Calculated properties

DFT-LDA run on sliding vdW homobilayer of GaSe (0° twist, initial stacking AbbA BccB, final stacking AbbA CaaC), biaxial strain of -4%, stacking sequence read from the bottom up, capital letters denote anions (remark: not checked against measurements) finished: energy of a shear domain wall (Frenkel-Kontorova model) = 0.664 eV/nm, energy of a tensile domain wall (Frenkel-Kontorova model) = 1.122 eV/nm, width of a tensile domain wall (Frenkel-Kontorova model) = 8.36 nm